First-principles data

LDA predicts that polar orthorhombic (Pca21) Hf0.5Zr0.5O2 with Ce on 12.5% of the cation sites ((111) film at +2% biaxial strain, one quasi-random Hf14Zr14Ce4O64 cell, uniform polarization reversal with oxygen crossing the cation planes, through Pbcm) (remark: the same calculation in r2SCAN+rVV10 missed its lab check; real films switch at far lower fields) has a theoretical intrinsic coercivity from the steepest slope of the polarization-reversal path, forward of 16.3 MV/cm and an ideal coercive field from the steepest point of the switching energy profile, backward of 16.7 MV/cm.

r2SCAN predicts that polar orthorhombic (Pca21) Hf0.5Zr0.5O2 with Eu on 6.25% of the cation sites and compensating vacancies on 1.56% of the O sites (stress-free, one quasi-random Hf15Zr15Eu2O63 cell, uniform polarization reversal with the polar and spacer layers swapping roles) (remark: the same calculation in r2SCAN+rVV10 missed its lab check; real films switch at far lower fields) has a theoretical intrinsic coercivity from the steepest slope of the polarization-reversal path, forward of 10.6 MV/cm and an ideal coercive field from the steepest point of the switching energy profile, backward of 7.4 MV/cm.

r2SCAN+rVV10 gives Ca and Ti co-doped wurtzite GaN (8.33% and 8.33% of cation sites, respectively) (-2% biaxially strained (0001) film, disorder represented by a single Ga₄₀Ca₄Ti₄N₄₈ SQS, concerted polarization flip through the flat-layered hexagonal structure) (remark: this method missed its lab check; real films switch at far lower fields) a theoretical intrinsic coercivity from the steepest slope of the polarization-reversal path, forward of 44.2 MV/cm and an ideal coercive field from the steepest point of the switching energy profile, backward of 44.2 MV/cm.

r2SCAN predicts that vacancy-compensated Gd-doped Pca2₁ HfO₂, Gd on 6.25% of cation sites and vacancies on 1.56% of O sites ((111) film, +3% biaxial strain, Hf₃₀Gd₂O₆₃ SQS cell, homogeneous polarization switching via Pbcm with O crossing the cation planes) (remark: the same calculation in r2SCAN+rVV10 missed its lab check; real films switch at far lower fields) has a theoretical intrinsic coercivity from the steepest slope of the polarization-reversal path, forward of 20.5 MV/cm and an ideal coercive field from the steepest point of the switching energy profile, backward of 19.2 MV/cm.